Calculated properties

GaAl3P2Bi2 (R3m), +0.75% biaxial strain in the (0001) plane
functional: DFT (r2SCAN)
remark: without LO-TO splitting
highest phonon wavenumber at q = 0 (without LO–TO splitting): 426 cm-1

Sr2PtPd3 (R-3m)
functional: hybrid DFT (HSE06)
remark: without LO-TO splitting
highest phonon wavenumber at q = 0 (without LO–TO splitting): 208 cm-1

CaBeSi2N4 (I-4, No. 82)
functional: r2SCAN+D4
remark: without LO-TO splitting
highest phonon wavenumber at q = 0 (without LO–TO splitting): 900 cm-1

CdZn4S3Te2 (R3m, No. 160), at 2 GPa
functional: MACE-MPA-0 (machine-learned potential)
remark: without LO-TO splitting
highest phonon wavenumber at q = 0 (without LO–TO splitting): 306 cm-1

YGeS (P4/nmm)
functional: PET-MAD-S 1.6 (machine-learned potential)
remark: without LO-TO splitting
highest phonon wavenumber at q = 0 (without LO–TO splitting): 274 cm-1

MgHg3ZnTe5 (R3m), +2.4% uniaxial strain along [11-20], other dimensions held
functional: DFT (PBEsol)
remark: without LO-TO splitting
highest phonon wavenumber at q = 0 (without LO–TO splitting): 251 cm-1

KYS2 (R-3m, No. 166)
functional: hybrid DFT (HSE06)
remark: without LO-TO splitting
highest phonon wavenumber at q = 0 (without LO–TO splitting): 273 cm-1

LiCuSc2Se4 (I-42m, No. 121), +1.8% shear strain between [100] and [001]
functional: DFT (PBEsol)
remark: without LO-TO splitting
highest phonon wavenumber at q = 0 (without LO–TO splitting): 324 cm-1

HfMoGe (Pnma, No. 62), +4.5% biaxial strain in the (100) plane, other dimensions held
functional: DFT (PBEsol)
remark: without LO-TO splitting
highest phonon wavenumber at q = 0 (without LO–TO splitting): 257 cm-1

MgCu2SiSeTe3 (Cm), +1.5% biaxial strain in the (001) plane
functional: hybrid DFT (HSE06)
remark: without LO-TO splitting
highest phonon wavenumber at q = 0 (without LO–TO splitting): 380 cm-1

hexagonal Pd2Ge (P-62m)
functional: HSE12s
remark: without LO-TO splitting
highest phonon wavenumber at q = 0 (without LO–TO splitting): 241 cm-1

CaInO2Br (C2/m, No. 12)
functional: hybrid DFT (HSE06)
remark: without LO-TO splitting
highest phonon wavenumber at q = 0 (without LO–TO splitting): 576 cm-1

Hf2S2SeTe (P3m1)
functional: rVV10
remark: without LO-TO splitting
highest phonon wavenumber at q = 0 (without LO–TO splitting): 295 cm-1

Sc4GeO8 (C2/m, No. 12), on the lattice of Ga4GeO8
functional: DFT (r2SCAN)
remark: without LO-TO splitting
highest phonon wavenumber at q = 0 (without LO–TO splitting): 805 cm-1

FrNiH (Cmcm)
functional: PET-MAD-S 1.6 (machine-learned potential)
remark: without LO-TO splitting
highest phonon wavenumber at q = 0 (without LO–TO splitting): 1453 cm-1

AgHS (Aem2)
functional: PBEsol+D3(BJ)
remark: doubtful: it relaxed to a cell whose proportions differ from the given one's by over 8%; without LO-TO splitting
highest phonon wavenumber at q = 0 (without LO–TO splitting): 2118 cm-1